DFT results

IrCo2 (P-6m2), (11-20) surface, 5.2 Å film | r2SCAN meta-GGA (remark: not the ground state) | N(E) within ~0.2 eV of E_F 0.894 states/eV per atom | spin polarization around the Fermi energy -53.64 % | max. atomic spin moment m_s 2.215 μ_B
manganese phosphide Mn3P, (001)-cut slab, around 9 angstroms thick, outermost manganese swapped out for vanadium | DFT (PBEsol) (remark: doubtful) | N(E) within ~0.2 eV of E_F 0.999 states/eV per atom | spin polarization around the Fermi energy 13.46 % | max. atomic spin moment m_s 2.132 μ_B
RhNi3 intermetallic (I4/mmm, no. 139), (100) facet, 7.1-Å-thick slab | DFT (PBEsol) | N(E) within ~0.2 eV of E_F 1.693 states/eV per atom | spin polarization around the Fermi energy -53.73 % | max. atomic spin moment m_s 0.822 μ_B
NiCu2Sn4 intermetallic (C2/m, no. 12), (010) facet, 4.1-Å-thick slab | vdW-DF2 | N(E) within ~0.2 eV of E_F 0.530 states/eV per atom